First-principles data

| formula | functional | remark | result |
|---|---|---|---|
| PtCoO2(01-12)/SiC(110) (F-43m) interface | r²SCAN+rVV10 | this method failed a lab check: work of separation | work of separation per unit area 2.74 J/m^2 |
| HfB2(0001)/6H SiC(0001)B interface | r²SCAN+rVV10 | - | shortest distance across the interface 2.40 angstrom; interface dipole Δ -0.12 eV |
| PbHfO3/LaSc0.75Lu0.25O3 on KTaO3(001) | a dielectric-dependent hybrid+SOC | - | barrier height for holes going from the first layer to the second layer 0.306 eV; calculated bandgap of the first layer 3.048 eV; calculated bandgap of the second layer 6.034 eV |
| F-43m GaN(110) on P-3m1 Mg3Sb2(10-11) | r²SCAN+rVV10 with HSE06 band edges | - | barrier height for holes going from the film to the substrate -2.21 eV; barrier height for electrons going from the substrate to the film 0.28 eV |